{"formula": "β-Y2Si2O7", "sg": "C2/m", "case": "(110) surface, 10.8 Å film", "xc": "PBE0@PBE", "calculated minimum direct band gap [eV]": 6.626}
{"formula": "NiPtRu₂", "sg": "Pmmm, no. 47", "xc": "optB86b-vdW", "N(E) within ~0.2 eV of EF [states/eV per atom]": 1.461, "mean carrier speed at the Fermi energy [10⁵ m/s]": 2.900}
{"formula": "SnCs₂GeBr₄Cl₂", "sg": "Pmmm, no. 47", "xc": "WC", "remark": "doubtful: it includes the strain energy of another functional's geometry", "E_mix (ref. Cs₂SnGeBr₆ and Cs₂SnGeCl₆, both P4/mmm) [meV atom⁻¹]": 8.753}
{"formula": "AgAuS", "sg": "Cmcm", "case": "(100) surface, 6.7 Å film", "xc": "DFT-PBEsol", "mean nearest-neighbour (NN) spacing [Å]": 2.403, "height difference between the highest and lowest nuclei in the film [Å]": 4.910, "minimum nearest-neighbour distance [Å]": 2.334}
{"formula": "(010)-oriented MgCaF₄ surface", "sg": "Cmmm, no. 65", "case": "film 7.1 angstroms in thickness", "xc": "PBE+D3", "remark": "doubtful: the cell isn't fully relaxed", "calculated bandgap [eV]": 6.00}
{"formula": "ZnMgO₂", "sg": "P3m1, no. 156", "case": "neutral O monovacancy (VO) (site 5 of 6), vs. pure elements, 36 atoms/cell", "xc": "DFT-PBEsol", "E_f [eV]": 5.43}
{"formula": "HgMgS₂", "sg": "R3m, no. 160", "case": "neutral S monovacancy (VS) (next to 1 Hg and 3 Mg), supercell of 28 atoms", "xc": "HSE06@PBE", "calculated largest gap near EF [eV]": 2.064, "calculated HOMO-LUMO energy gap ΔEHL [eV]": 2.064}
{"formula": "Tl2Ti2AsPSe10", "sg": "Cm", "xc": "DFT-PBE", "E_mix (ref. TlTiPSe₅ and TlTiAsSe₅, both P1̄) [meV atom⁻¹]": 0.233}